DFT results

Tb(SeO3)F(100) slab [P21/m] by band alignment (HSE06, as a correction to r2SCAN) -> minimum band offset relative to cubic SiC at the most stable surface (HSE06) 1.54 eV